Task: estimate the PBEsol+DMFT result for Ca₃O₇V₂ [I4/mmm, #139] (constrained to the Sr₃V₂O₇ lattice).
Answer: largest lasting moment of a d shell in the paramagnet 0.522 μB, largest instantaneous moment of a d shell 1.582 μB and mass enhancement of the quasiparticles 1.792

Q: What does RPA@r2SCAN give for CdPd₇ [Fm3̄m, #225]?
A: The formation energy is -0.2 eV per atom.

Q: What does BLYP give for BaLaO₆Ti₂ [P4/mmm, #123] (pressurized to 15 GPa)?
A: The computed band gap is 0.0 eV.

Task: estimate the r2SCAN meta-GGA result for As₄SSc₄Zn [R3m, #160].
Answer: volume 27 Å³ per atom